First-principles data

With HSE06 on r2SCAN geometries, we obtain for an O atom (bonded to 1 In, 1 Ga and 1 Zn; 2.92 Å from the defect) at an O vacancy holding one H (charge +1; as H on metal; the missing O was bonded to 2 In, 1 Ga and 1 Zn; nearest metals Ga at 1.7 Å, In at 2.1 Å, In at 2.6 Å, Zn at 2.6 Å and Ga at 3.7 Å) in amorphous 1:3:2 indium-gallium-zinc oxide (remark: such values missed their lab check; a learned potential made the glass) a nuclear quadrupole coupling constant C_Q of ¹⁷O of 5.12 MHz. Calculations on an O atom (bonded to 2 In, 1 Ga and 1 Zn; 2.80 Å from the defect) at interstitial H (charge -1; as H on metal; nearest metals Zn at 1.6 Å, In at 1.9 Å, Zn at 2.9 Å, In at 3.1 Å and Ga at 3.2 Å) in InGaZnO₄ (amorphous, quench rate = 270 K/ps) with r²SCAN (remark: such values missed their lab check; a learned potential made the glass; usually not the lowest form at this charge) yield a nuclear quadrupole coupling constant C_Q of ¹⁷O of -2.57 MHz and an asymmetry parameter of the nuclear quadrupole interaction of 0.69. With r²SCAN, we obtain for an O atom (bonded to 2 Ga and 1 Zn; 3.86 Å from the defect) at an O vacancy (charge +2; the missing O was bonded to 2 Ga and 2 Zn; nearest metals Ga at 2.2 Å, Ga at 2.4 Å, Zn at 2.5 Å, Zn at 2.7 Å and Ga at 3.0 Å) in amorphous GaZnO_x (Ga/Zn = 5/1) (remark: such values missed their lab check; a learned potential made the glass; includes a lasting rearrangement of the glass; the sign means little, as η is near 1) a nuclear quadrupole coupling constant C_Q of ¹⁷O of 4.89 MHz and an asymmetry parameter of the nuclear quadrupole interaction of 0.93. Calculations on an O atom (bonded to 4 In; 3.84 Å from the defect) at an O vacancy holding one H (charge +1; as H on metal; the missing O was bonded to 4 In; nearest metals In at 2.2 Å, In at 2.3 Å, In at 2.5 Å, In at 2.7 Å and Zn at 2.9 Å) in amorphous InZnO_x (In/Zn = 5/1) with r²SCAN (remark: such values missed their lab check; a learned potential made the glass) yield a nuclear quadrupole coupling constant C_Q of ¹⁷O of 2.30 MHz and an asymmetry parameter of the nuclear quadrupole interaction of 0.55. Calculations on an O atom (bonded to 3 In and 1 Zn; 3.27 Å from the defect) at interstitial H (charge +1; as a hydroxyl; nearest metals Zn at 2.4 Å, In at 2.5 Å, Zn at 2.5 Å, In at 2.6 Å and In at 2.6 Å) in amorphous 4:2:3 indium-gallium-zinc oxide with HSE06 on r2SCAN geometries (remark: such values missed their lab check; a learned potential made the glass) yield a nuclear quadrupole coupling constant C_Q of ¹⁷O of 2.89 MHz. With HSE06 on r2SCAN geometries, we obtain for an O atom (bonded to 2 In and 1 Ga at 1.82 to 2.16 Å) in amorphous InGaO_x (In/Ga = 1/1) (defect-free, quenched sample 2) (remark: such values missed their lab check; a learned potential made the glass) a nuclear quadrupole coupling constant C_Q of ¹⁷O of 5.34 MHz. Calculations on an O atom (bonded to 3 In; 3.77 Å from the defect) at an O vacancy (charge +2; the missing O was bonded to 4 In; nearest metals In at 2.3 Å, In at 2.3 Å, In at 2.3 Å, In at 2.5 Å and In at 3.3 Å) in amorphous InZnO_x (In/Zn = 1/1) with HSE06 on r2SCAN geometries (remark: such values missed their lab check; a learned potential made the glass; the structure isn't a minimum in HSE06; includes a lasting rearrangement of the glass) yield a nuclear quadrupole coupling constant C_Q of ¹⁷O of 5.19 MHz. With LAK on r2SCAN geometries, we obtain for an O atom (bonded to 1 In and 3 Zn; 2.93 Å from the defect) at an O vacancy holding one H (charge +1; as H on metal; the missing O was bonded to 3 In and 1 Zn; nearest metals Zn at 2.0 Å, In at 2.1 Å, In at 2.2 Å, In at 2.7 Å and Zn at 2.8 Å) in amorphous InZnO_x (In/Zn = 1/3) (remark: such values missed their lab check; a learned potential made the glass) a nuclear quadrupole coupling constant C_Q of ¹⁷O of 2.88 MHz. Calculations on an O atom (bonded to 4 In at 2.15 to 2.25 Å) in amorphous 3:1:2 indium-gallium-zinc oxide (defect-free, quenched sample 1) with r²SCAN (remark: such values missed their lab check; a learned potential made the glass) yield a nuclear quadrupole coupling constant C_Q of ¹⁷O of -2.87 MHz and an asymmetry parameter of the nuclear quadrupole interaction of 0.61. With LAK on r2SCAN geometries, we obtain for an O atom (bonded to 2 In and 1 Ga; 3.18 Å from the defect) at an O vacancy (charge +2; the missing O was bonded to 2 In, 1 Ga and 1 Zn; nearest metals Zn at 1.9 Å, In at 2.3 Å, In at 2.5 Å, Ga at 2.5 Å and Ga at 3.6 Å) in amorphous In-Ga-Zn oxide (In:Ga:Zn = 10:1:1) (remark: such values missed their lab check; a learned potential made the glass) a nuclear quadrupole coupling constant C_Q of ¹⁷O of 4.80 MHz. With r²SCAN, we obtain for an O atom (bonded to 4 Ga; 3.24 Å from the defect) at an O vacancy (charge +2; the missing O was bonded to 3 Ga; nearest metals Ga at 2.4 Å, Ga at 2.5 Å, Ga at 2.6 Å, Ga at 3.5 Å and Ga at 3.5 Å) in glassy Ga₂O₃ (remark: such values missed their lab check; a learned potential made the glass; includes a lasting rearrangement of the glass) a nuclear quadrupole coupling constant C_Q of ¹⁷O of -0.86 MHz and an asymmetry parameter of the nuclear quadrupole interaction of 0.59. With LAK on r2SCAN geometries, we obtain for an O atom (of a hydroxyl; neighbours In at 2.08 Å (which has 5 O), In at 2.28 Å (4 O), Zn at 2.29 Å (5 O); H at 0.986 Å; 0.99 Å from the defect) at interstitial H (charge -1; as a hydroxyl; nearest metals Zn at 2.3 Å, In at 2.5 Å, In at 2.8 Å, Zn at 2.8 Å and Ga at 3.1 Å) in amorphous 1:1:2 indium-gallium-zinc oxide (remark: such values missed their lab check; a learned potential made the glass; it may ionize in a larger cell; metals trap two of the electrons, and in HSE06 such forms are almost never as stable as charge +1; includes a lasting rearrangement of the glass) a nuclear quadrupole coupling constant C_Q of ¹⁷O of -5.71 MHz and an asymmetry parameter of the nuclear quadrupole interaction of 0.61. With r²SCAN, we obtain for an O atom (bonded to 2 Ga and 1 Zn; 2.81 Å from the defect) at interstitial H (charge -1; as a hydroxyl; nearest metals Zn at 2.5 Å, Zn at 2.6 Å, Zn at 2.7 Å, Zn at 3.0 Å and Zn at 3.0 Å) in amorphous Ga-Zn oxide (Ga:Zn = 1:5) (remark: such values missed their lab check; a learned potential made the glass; it may ionize in a larger cell; metals trap two of the electrons, and in HSE06 such forms are almost never as stable as charge +1) a nuclear quadrupole coupling constant C_Q of ¹⁷O of 5.47 MHz and an asymmetry parameter of the nuclear quadrupole interaction of 0.61. Calculations on an O atom (bonded to 3 In and 1 Zn; 2.67 Å from the defect) at interstitial H (charge -1; as H on metal; nearest metals Zn at 1.6 Å, In at 1.8 Å, In at 3.2 Å, In at 3.4 Å and Ga at 3.5 Å) in amorphous 2:1:1 indium-gallium-zinc oxide with LAK on r2SCAN geometries (remark: such values missed their lab check; a learned potential made the glass; usually not the lowest form at this charge; includes a lasting rearrangement of the glass) yield a nuclear quadrupole coupling constant C_Q of ¹⁷O of 4.82 MHz. Calculations on an O atom (bonded to 1 In, 1 Ga and 2 Zn; to 1 In, 1 Ga and 1 Zn without the defect; 2.86 Å from the defect) at interstitial H (charge -1; as a hydroxyl; nearest metals Zn at 2.4 Å, In at 2.5 Å, In at 2.5 Å, In at 2.6 Å and In at 2.9 Å) in amorphous 2:3:1 indium-gallium-zinc oxide with r²SCAN (remark: such values missed their lab check; a learned potential made the glass; metals trap two of the electrons, and in HSE06 such forms are almost never as stable as charge +1; includes a lasting rearrangement of the glass) yield a nuclear quadrupole coupling constant C_Q of ¹⁷O of -3.62 MHz and an asymmetry parameter of the nuclear quadrupole interaction of 0.54. Calculations on an O atom (bonded to 1 In and 3 Zn; 3.57 Å from the defect) at an O vacancy holding two H (charge 0; as two H on metals; the missing O was bonded to 1 In and 3 Zn; nearest metals Zn at 2.0 Å, Zn at 2.1 Å, In at 2.4 Å, Zn at 2.6 Å and Zn at 2.6 Å) in amorphous InZnO_x (In/Zn = 1/5) with HSE06 on r2SCAN geometries (remark: such values missed their lab check; a learned potential made the glass) yield a nuclear quadrupole coupling constant C_Q of ¹⁷O of -2.97 MHz. Calculations on an O atom (bonded to 4 In; 3.20 Å from the defect) at interstitial H (charge -1; as H on metal; nearest metals In at 1.8 Å, In at 1.9 Å, Ga at 2.8 Å, Ga at 3.2 Å and In at 3.5 Å) in amorphous In-Ga oxide (In:Ga = 3:1) with r²SCAN (remark: such values missed their lab check; a learned potential made the glass; usually not the lowest form at this charge) yield a nuclear quadrupole coupling constant C_Q of ¹⁷O of 3.30 MHz and an asymmetry parameter of the nuclear quadrupole interaction of 0.24. Calculations on an O atom (bonded to 1 In and 2 Ga; 3.87 Å from the defect) at an O vacancy (charge +2; the missing O was bonded to 4 Ga; nearest metals Ga at 2.1 Å, Ga at 2.1 Å, Ga at 2.1 Å, Ga at 2.2 Å and Ga at 3.3 Å) in amorphous InGaO_x (In/Ga = 1/2) with HSE06 on r2SCAN geometries (remark: such values missed their lab check; a learned potential made the glass) yield a nuclear quadrupole coupling constant C_Q of ¹⁷O of 5.51 MHz. Calculations on an O atom (bonded to 3 In and 1 Ga; 2.86 Å from the defect) at an O vacancy holding one H (charge -1; as H on metal; the missing O was bonded to 3 Ga; nearest metals In at 1.6 Å, Zn at 1.7 Å, In at 2.6 Å, Ga at 2.7 Å and Zn at 3.9 Å) in amorphous 1:2:1 indium-gallium-zinc oxide with HSE06 on r2SCAN geometries (remark: such values missed their lab check; a learned potential made the glass; metals trap two of the electrons, and in HSE06 such forms are almost never as stable as charge +1; the sign means little, as η is near 1) yield a nuclear quadrupole coupling constant C_Q of ¹⁷O of -2.57 MHz. Calculations on an O atom (bonded to 2 In, 1 Ga and 1 Zn; 3.82 Å from the defect) at interstitial H (charge -1; as a hydroxyl; nearest metals In at 2.5 Å, In at 2.7 Å, Ga at 2.8 Å, In at 2.8 Å and In at 2.9 Å) in amorphous In-Ga-Zn oxide (In:Ga:Zn = 2:2:1) with HSE06 on r2SCAN geometries (remark: such values missed their lab check; a learned potential made the glass; metals trap two of the electrons, and in HSE06 such forms are almost never as stable as charge +1) yield a nuclear quadrupole coupling constant C_Q of ¹⁷O of -3.44 MHz. Calculations on an O atom (bonded to 3 In and 1 Zn at 2.10 to 2.28 Å) in amorphous 2:1:2 indium-gallium-zinc oxide (defect-free, quenched sample 4) with LAK on r2SCAN geometries (remark: such values missed their lab check; a learned potential made the glass) yield a nuclear quadrupole coupling constant C_Q of ¹⁷O of 3.56 MHz. Calculations on an O atom (bonded to 2 In and 2 Zn; 3.21 Å from the defect) at an O vacancy holding one H (charge -1; as H on metal; the missing O was bonded to 3 In and 1 Zn; nearest metals In at 1.9 Å, Zn at 2.3 Å, In at 2.3 Å, In at 2.5 Å and In at 3.7 Å) in amorphous 5:1:3 indium-gallium-zinc oxide with r²SCAN (remark: such values missed their lab check; a learned potential made the glass; it may ionize in a larger cell; metals trap two of the electrons, and in HSE06 such forms are almost never as stable as charge +1) yield a nuclear quadrupole coupling constant C_Q of ¹⁷O of 2.43 MHz and an asymmetry parameter of the nuclear quadrupole interaction of 0.64. Calculations on an O atom (bonded to 4 Zn; 2.88 Å from the defect) at an O vacancy holding one H (charge -1; as H on metal; the missing O was bonded to 1 In and 3 Zn; nearest metals In at 1.9 Å, Zn at 1.9 Å, Zn at 2.3 Å, Zn at 2.4 Å and Zn at 3.6 Å) in amorphous InZnO_x (In/Zn = 1/2) with r²SCAN (remark: such values missed their lab check; a learned potential made the glass; it may ionize in a larger cell; metals trap two of the electrons, and in HSE06 such forms are almost never as stable as charge +1) yield a nuclear quadrupole coupling constant C_Q of ¹⁷O of 1.91 MHz and an asymmetry parameter of the nuclear quadrupole interaction of 0.77. With LAK on r2SCAN geometries, we obtain for an O atom (bonded to 1 Ga and 3 Zn; 3.85 Å from the defect) at an O vacancy (charge 0; the missing O was bonded to 1 In, 1 Ga and 1 Zn; nearest metals In at 1.9 Å, Zn at 2.0 Å, Ga at 2.0 Å, Zn at 3.2 Å and Zn at 3.3 Å) in amorphous 1:1:4 indium-gallium-zinc oxide (remark: such values missed their lab check; a learned potential made the glass; it may ionize in a larger cell) a nuclear quadrupole coupling constant C_Q of ¹⁷O of 1.27 MHz.